Calculated properties

With DFT-HSE06, we obtain for tetragonal Hf-Al-Mn compound HfAl$_2$Mn$_3$ in P4/mmm (+5.4% shear deformation between [100] and [001]) a calculated band gap of 0.00 eV.

With PET-OMat-S (machine-learned potential), we obtain for rhombohedral iridium platinum nickel silicide IrPtNiSi$_3$ in R3m a bulk modulus of 138 GPa.

Calculations on tetragonal zinc indium selenide ZnIn$_2$Se$_4$ in P-42m (+1% (001) biaxial strain) with DFT-PBEsol yield a lowest optical phonon at the zone centre (negative if imaginary) of 53.71 cm⁻¹.

Calculations on trigonal cadmium strontium oxide Cd$_2$SrO$_3$ in P-3m1 with PET-OMAD-S (machine-learned potential) yield a volume of 14.0 Å³/atom.

Calculations on monoclinic lithium scandium bromide LiScBr$_4$ in P2/m with optB88-vdW yield an energy of formation of -2.06 eV/atom.

With SevenNet-l3i5+D3(BJ) (machine-learned potential), we obtain for rhombohedral magnesium cadmium zinc selenide MgCdZnSe$_3$ in R3m a lowest optical phonon at the zone centre (negative if imaginary) of 29.95 cm⁻¹.

Calculations on K2ThBr6 in P-31m (-2% uniaxial strain parallel to [11-20]) with PET-OMat-S+D3(BJ) (machine-learned potential) yield an energy relative to the unstrained cell of 0.649 meV/atom and a uniaxial stress, positive in tension of -0.245 GPa.

With PET-OMat-S (machine-learned potential), we obtain for trigonal K$_3$HCl$_2$ in P-3m1 (+1.5% uniaxial strain parallel to [11-20]) a volume of 29.9 Å³/atom.

Calculations on orthorhombic Ta-Ni compound TaNi$_5$ in Cmmm with EAM (force field) yield a volume of 11.6 Å³/atom.

With DFT-PBEsol, we obtain for In2MnZnF6 in Fm-3m (-2% biaxial strain in the (110) plane) a net moment of 0.50 μB/atom.

Calculations on Mg2Pt in C2/c with HISS (remark: without LO-TO splitting) yield a top optical phonon of 375 cm-1.

Calculations on cubic iron cobalt silicide Fe$_2$CoSi in F-43m (same cell size and shape as Fe$_2$CoGe) with DFT (LDA) yield a density of states within about 0.2 eV of the Fermi level of 0.610 states/eV per atom, a mean Fermi velocity of 3.277 10⁵ m/s, a spin polarisation near the Fermi level of 1.65 % and a largest spin moment on one atom of 2.788 μB.

With DFT-HSE06, we obtain for tetragonal calcium iridium zinc carbide Ca$_2$IrZnC in P4/mmm a volume of 20.1 Å³/atom.

Calculations on orthorhombic Mg-Ni-Ga compound Mg$_2$NiGa$_3$ in Pmm2 with r²SCAN+rVV10 yield an energy of formation of -0.18 eV/atom.

Calculations on orthorhombic MgGeZn$_2$SO$_3$ in Pmm2 with DFT-PBEsol (remark: doubtful) yield a hole mass (harmonic mean over directions) of 3.191 m_e.

Calculations on SnHfO3 in R3m with DFT (LDA) yield a bulk modulus of 144 GPa.

Calculations on Cu6MgAl in P-6m2 with DFT-PBEsol yield an elastic constant C44 of 44.05 GPa, a Poisson's ratio (Hill average) of 0.339, a longitudinal speed of sound in a polycrystal of 5.199 km/s, a transverse speed of sound in a polycrystal of 2.566 km/s and an elastic Debye temperature of 371.3 K.

Calculations on TiIrAl5 in P4/mmm with DFT-PBEsol yield a bulk modulus of 126 GPa.

With DFT-HSE06, we obtain for LaScIn2N4 in Cmmm an energy of formation of -0.62 eV/atom.

With MS0, we obtain for rhombohedral Al$_3$B$_2$As$_5$ in R3m (-1.2% (10-10) biaxial strain) a calculated band gap of 0.96 eV.

Calculations on rhombohedral sodium lead tin chloride Na$_2$PbSnCl$_6$ in R3 with PET-OMat-S (machine-learned potential) yield a volume of 29.7 Å³/atom.

With DFT-HSE06, we obtain for trigonal chromium cadmium gallium fluoride CrCdGaF$_6$ in P312 a density of 3.868 g/cm³, a mean distance to the nearest neighbour of 2.037 Å and a lattice constant a of 5.630 Å.

Calculations on tetragonal strontium copper hydride SrCuH$_4$ in I4/mcm with DFT-PBEsol yield a lowest optical phonon at the zone centre (negative if imaginary) of -298.1 cm⁻¹.

Calculations on hexagonal chromium nitride CrN$_2$ in P6$_3$/mmc with DFT-PBEsol yield a calculated band gap of 0.82 eV.

Calculations on Zr2PdSb3 in P-4m2 (-1.5% biaxial strain in the (001) plane) with LDA+SOC yield a density of states within about 0.2 eV of the Fermi level of 0.544 states/eV per atom.

Calculations on hexagonal manganese silicide MnSi$_2$ in P6$_4$22 with DFT-PBEsol (remark: without LO-TO splitting) yield a top optical phonon of 470 cm-1.

With PET-OMat-S (machine-learned potential), we obtain for tetragonal Ba-Sr-Pd compound BaSr$_3$Pd in I4mm a shear modulus (Hill average) of 7.98 GPa, a Young's modulus (Hill average) of 20.02 GPa, an elastic constant C11 of 31.73 GPa, an elastic constant C12 of 8.93 GPa, an elastic constant C13 of 6.67 GPa and an elastic constant C33 of 18.67 GPa.

Calculations on ilmenite-type CaSnO$_3$ (-3% uniaxial strain parallel to [11-20]) with MACE-MPA-0 (machine-learned potential) (remark: without LO-TO splitting) yield a top optical phonon of 590 cm-1.

Calculations on tetragonal Y$_4$Ge$_2$N in I4/mmm with DFT-PBEsol yield a bulk modulus of 89 GPa.

Calculations on tetragonal CaMg$_2$NP in P4/mmm with DFT-r2SCAN yield a mean electron mass of 0.10 m_e.

With optB88-vdW, we obtain for orthorhombic CsH$_2$I in Pmmn a lowest optical phonon at the zone centre (negative if imaginary) of -196.8 cm⁻¹.

Calculations on hexagonal Ti-Pt-Al compound TiPtAl in P6$_3$/mmc (+2.4% uniaxial strain parallel to [11-20]) with DFT-HSE06 yield a density of states within about 0.2 eV of the Fermi level of 0.487 states/eV per atom, an energy relative to the unstrained cell of 6.768 meV/atom and a uniaxial stress, positive in tension of 5.638 GPa.